Cs2Cu3SnF12 (space group R-3m), (0001) surface, ending in Cs over 3 F, from the bulk band edges
functional: HSE06
ionization potential (IP): 8.02 eV

ordered GaAs$_{0.75}$P$_{0.25}$ (space group P-43m), (210) slab, top layer half a plane of As, then 2 Ga, from the bulk band edges
functional: HSE06
electron affinity: 3.46 eV

c-BN, N vacancy adjacent to a S atom occupying a N lattice site
functional: HSE06
remark: S_N–v_N can rearrange into a lower defect
(2+/1+) defect level above the top of the valence band: 3.29 eV
(2+/1+) defect level below the bottom of the conduction band: 2.50 eV

SrLuCuS3 (space group Cmcm), Zr on Lu's site
functional: r2SCAN with HSE06 band edges
remark: further charges may be stable
PL FWHM (300 K, hole capture, initial charge 0): 0.34 eV

La$_2$Pd$_2$O$_5$ (space group P4$_2$/m), La vacancy
functional: r2SCAN with HSE06 band edges
remark: further charges may be stable
(2−/3−) defect level above the top of the valence band: 1.06 eV
(2−/3−) defect level below the bottom of the conduction band: 1.82 eV

Ba$_2$NH (space group R-3m), H vacancy
functional: r2SCAN with HSE06 band edges
(1+/0) defect level below the bottom of the conduction band: 0.00 eV

cubic antiperovskite K$_3$AuO, (210) slab, top layer K$_2$O, then KAu, from the bulk band edges
functional: HSE06
electron affinity: 1.77 eV

CrAl$_2$ (space group Pnma), (013) slab, top layer CrAl$_2$, then CrAl$_2$
functional: r²SCAN
surface relaxation Δz of the outer Al atoms (relative to the slab center, outward positive): 0.04 Å
surface relaxation Δz of the outer Cr atoms (relative to the slab center, outward positive): -0.08 Å